First-principles data

Formula; Space group; Functional; Remark; Formation energy [eV per atom]; lab value
Mg2ScNbO6; R3; r2SCAN+D3(BJ); doubtful: it includes the strain energy of another functional's geometry; -3.2; -
Cu2 Pd1 Pt5; I4/mmm, no. 139; PET-OMat-S (machine-learned potential); -; -0.1; -
Zr3HfTi2Ge2Si; Amm2; r2SCAN+SOC; -; -0.8; -
Ge3 S1 Se1 Sn3 Te4; Cm, no. 8; PET-OMat-S (machine-learned potential); -; -0.2; -
In1 N6 Sc2 Y3; Cmmm, no. 65; TPSS; doubtful: it includes the strain energy of another functional's geometry; -1.5; -
O4 W1 Yb1; Cmmm, no. 65; DFT-PBEsol; doubtful; -2.5; -
Li2 Pb2 Se3; C2/m, no. 12; DFT (r2SCAN); -; -1.0; -
KTlH2I4; I422; DFT (r2SCAN); -; -0.7; -
Mo1 Ni2 Zn1; P4/mmm, no. 123; hybrid DFT (HSE06); -; -0.1; -
MgGa2; R32; hybrid DFT (HSE06); doubtful: it includes the strain energy of another functional's geometry; 0.0; MgGa2 (phase not stated): formation enthalpy = -27.72 kJ/mol, or -0.09575 eV/atom (derived from measured fusion and liquid mixing enthalpies, fusion and mixing calorimetry)
Ge2 Pb5 Si3; Imm2, no. 44; SG4; doubtful: it includes the strain energy of another functional's geometry; 0.4; -
As2 Co2 Ta1; P-3m1, no. 164; PET-OMat-S (machine-learned potential); -; -0.2; -
Ge1 Pb2 S2 Se1; I4/mmm, no. 139; DFT (r2SCAN); -; -0.5; -
Sc5AgS8; F-43m; DFT-PBEsol; -; -1.7; -
ZrIrAuIn; F-43m; DFT-PBEsol; -; -0.5; -
LiLa2TaS4O2; P1; MACE-MPA-0 (machine-learned potential); -; -2.2; -
Fe3CoNi; Cmcm; DFT (r2SCAN); -; 0.0; -
Cu1 Ge2 Si1 Sr1; I4mm, no. 107; N12; -; -0.3; -
N1 Ti2 Zr1; Cmmm, no. 65; SevenNet-l3i5 (machine-learned potential); -; -1.0; -
Al3 Ni2; Cmmm, no. 65; DFT (r2SCAN); -; -0.5; Al3 Ni2 (hexagonal, P-3m1): formation enthalpy = -282.4 kJ/mol (298 K)
Ag2 P1 Rb1 S4; I-42m, no. 121; PET-OMat-S (machine-learned potential); -; -0.5; -
Mg2ZnO3; Immm; DFT (r2SCAN); -; -2.5; -
In2 Rh1; I4/mcm, no. 140; DFT (LDA); -; -0.4; -
Ge1 I2 Sr4 Te1; P2/m, no. 10; rev-vdW-DF2; -; -1.4; -